Compound, Symmetry, Theory, Mean electron mass [m_e]
PuSr2TlBr8, "P2/m, #10", r2SCAN+rVV10, 38.00
AlMgRbSb2, "C2/m, #12", r2SCAN+rVV10, 0.29
TiSrF6, "R-3, #148", DFT-r2SCAN, 19.00
HfCe2Cs2Se6, "C2/m, #12", r2SCAN+rVV10, 1.10
TaAlCaO5, "P2_1/c, #14", DFT-r2SCAN, 1.20
AlBaSbS4, "P2_1/m, #11", r2SCAN+rVV10, 1.10
Ru4ThP12, "Im-3, #204", DFT-r2SCAN, 1.10
PuBr2F, "P6_3/mmc, #194", r2SCAN+rVV10, 21.00
Ca2U2O7, P-1, r2SCAN+U, 2.50
MnPbTl2O6, "R3, #146", DFT-r2SCAN, 0.72
Ta2La5O12, "C2/m, #12", DFT-r2SCAN, 6.40
KBrF4, "I4/mcm, #140", DFT-r2SCAN, 1.50
CeLaK2O4, "P2/m, #10", r2SCAN+U, 0.88
Ti3Ca4O10, "I4/mmm, #139", DFT-r2SCAN, 0.66
CdH2SBr2, "Cmc2_1, #36", r2SCAN+rVV10, 0.38
Sr10N5BrCl4, "R-3m, #166", DFT-r2SCAN, 0.63
RbY2AgS4, Cmcm, r2SCAN+rVV10, 0.83
V2ErK3O8, "P-3m1, #164", DFT-r2SCAN, 1.80
Rb2TlYCl6, P21/c, r2SCAN+rVV10, 1.10
Ca4NF5, "Immm, #71", DFT-r2SCAN, 0.57
HoTbTl2S4, "P2/m, #10", r2SCAN+rVV10, 0.99
MgInGaS4, I-4, DFT-r2SCAN, 0.30
C4H10ClNO3, "P2_1, #4", r2SCAN+rVV10, 4.50
BeLi2SiSe4, "I-4, #82", DFT-r2SCAN, 0.43